Calculated properties

| Formula | System | Theory | Remark | Result |
|---|---|---|---|---|
| polar orthorhombic (Pca21) ZrO2 with Y on 6.25% of the cation sites and Nb on 6.25% of the cation sites | stress-free, one quasi-random Zr28Y2Nb2O64 cell, uniform polarization reversal with oxygen crossing the cation planes, through Pbcm | LDA | not checked against measurements | energy barrier to polarisation reversal, ΔEb 125.0 meV per formula unit; energy offset of the reversed-polarization state from the starting state, without dopant migration 0.4 meV per formula unit; half the switched polarization along c 66.1 μC/cm² |
| Si3N4/Al0.25Ga0.75N (polar faces) | N atom (bonded to 1 N at 1.61 Å and 2 Si at 1.69 to 1.78 Å; 0.0 Å from the defect's centre; 3.5 Å into the amorphous Si3N4 from the interface at the metal face (0001) of Al0.25Ga0.75N) at an N dangling bond (backed by two Si) (charge +1; 3.5 Å into the amorphous Si3N4 from the interface at the metal face (0001) of Al0.25Ga0.75N) in a stack | HSE | one small model of the interface | ground-state intrinsic atomic orbital (IAO) charge on the nitrogen atom -0.79 e |
| bare Mo(110) surface | S atom (bonded to 3 O and C) of intact adsorbed MeSO3H, at a coverage of 0.89/nm² | PBEsol ΔSCF on r²SCAN+rVV10 geometries | its lab check passed, but had no case like this; at best metastable, as a reacted form is lower | S 2p3/2 binding energy (referenced to the Fermi level, calibrated to one measured line) 169.07 eV |
| amorphous In-Ga-Zn oxide (In:Ga:Zn = 1:1:4) | O atom (neighbours Ga at 1.83 Å (which has 4 O), Ga at 1.85 Å (4 O), In at 2.23 Å (6 O); 2.88 Å from the defect) at an O vacancy holding one H (charge +1; as H on metal; the missing O was bonded to 1 In, 1 Ga and 1 Zn; nearest metals In at 1.8 Å, Zn at 2.5 Å, Ga at 2.6 Å, In at 3.2 Å and Zn at 3.4 Å) | HSE06 ΔSCF on r²SCAN geometries | not checked against measurements; a learned potential made the glass; without the cell's charged background, about 0.2 eV higher per unit of positive charge | EB(O 1s) − ⟨EB(O 1s, defect-free film)⟩ 0.81 eV |
| In-Ga-O in the amorphous phase (In:Ga at. ratio 2:1) | In atom (neighbours O at 2.09, 2.10, 2.16 and 2.16 Å; H at 1.91 Å; nearest metal In at 3.19 Å; 1.91 Å from the defect) at interstitial H (charge -1; as H on metal; nearest metals In at 1.9 Å, In at 1.9 Å, Ga at 2.5 Å, Ga at 2.6 Å and In at 3.2 Å) | LAK ΔSCF on r²SCAN geometries | not checked against measurements; a learned potential made the glass; usually not the lowest form at this charge; includes a lasting rearrangement of the glass; without the cell's charged background, about 0.2 eV higher per unit of positive charge | EB(In 3d) − ⟨EB(In 3d, defect-free film)⟩ 0.43 eV |
| gaseous Mo(CO)4(NMe3)⁺ | doublet, rearranged, cation of: tetracarbonyl(trimethylamine)molybdenum | ωB97X-D3(BJ) | - | Hirshfeld charge on Mo 0.37 e; spin population (Hirshfeld) of the molybdenum atom 0.68 |
| sinoite (disilicon dinitride oxide) | H_i–B_Si, charge 0, atom: B with 3 N at 1.48 to 1.49 Å, part of the defect | r²SCAN | - | net Bader charge on B in the ground state 2.24 e |
| gaseous Ti(vinyl)4 | name: tetravinyltitanium | PBE0-D3(BJ)//ωB97X-D3(BJ) | not checked against measurements | vertical ionization potential 8.94 eV; adiabatic ionization energy (rearranged cation) 4.85 eV; E(neutral) − E(anion) with both at the neutral equilibrium geometry 0.66 eV; adiabatic electron affinity EA_ad 1.28 eV; vertical detachment energy of the anion 1.61 eV |